First-principles data

Crystal, Case, Method, Remark, Result
Ir(hfac)(CO)2 adsorbed on Ir(211) precovered with 5.5 CH3 per nm², "1.82 nm² cell, hfac: hexafluoroacetylacetonate", optB88-vdW//rev-vdW-DF2, the same calculation in rev-vdW-DF2 missed its lab check on clean surfaces, Ead (negative = bound) -2.71 eV
SiHCl3* on CO-precovered Si-terminated t-MoSi2(112) (8.1 CO per nm²), 1.24 nm² cell, RPBE//rev-vdW-DF2, the same calculation in rev-vdW-DF2 missed its lab check on clean surfaces; the surface itself rearranges; the layer rearranges into a lower form than its reference; an adsorbed state may be short-lived; the layer has a lower arrangement that the search missed; may include a further rebuilding of the surface, Ead (negative = bound) 0.19 eV; ΔΔE_ads vs. clean surface (positive = weaker binding) -0.03 eV
"ZnEt2 adsorbed on fluorinated anatase TiO2(001), with 4.7 terminal F per nm²", "coverage 0.78 per nm², intact", ωB97M-V//r2SCAN+rVV10, not checked against measurements; the real surface's reconstruction is left out, "energy of adsorption, negative when adsorption is favorable -0.71 eV"
WF6 adsorbed on Si-terminated tetragonal WSi2(112) precovered with 6.4 Cl per nm², 1.24 nm² cell, RPBE//rev-vdW-DF2, the same calculation in rev-vdW-DF2 missed its lab check on clean surfaces; the surface itself rearranges; the layer has a lower arrangement that the search missed; may include a further rebuilding of the surface, Ead (negative = bound) 0.24 eV